DFT results

At the r2SCAN+rVV10 level, a single He atom on a pristine freestanding 1H-WS2 monolayer (permeation TS) shows a total spin magnetic moment of 0.00 μB.
At the DFT (r2SCAN) level, a single Ru impurity in hydrogenated a-SiC with 42% H (charge state 0, ground-state site in each structural model, averaged over models) (remark: the glass is a bond-switching model) shows a total magnetic moment of 0 μB.
According to hybrid DFT (HSE06), Cl adatom on a freestanding 2H-WSe2 monolayer (remark: such sites, shapes and spins missed their lab check) has a net magnetic moment from spin at q = +1 of 0.0 μB, a d_min(Cl–Se) in charge state +1 of 2.17 angstrom, a Cl atom height h relative to the outer atomic plane of the sheet at charge +1 of 1.98 angstrom, a q_Bader(Cl), charge state +1 of -0.28 e, a net magnetic moment from spin at q = 0 of 1 μB and a d_min(Cl–Se) in charge state 0 of 2.58 angstrom.
At the hybrid DFT (HSE06) level, a vacancy of S in free-standing monolayer MoS2 (2H) under 4% biaxial tension (remark: may be a broken-symmetry spin state; such sites, shapes and spins missed their lab check) shows a net magnetic moment from spin at q = +1 of 1 μB.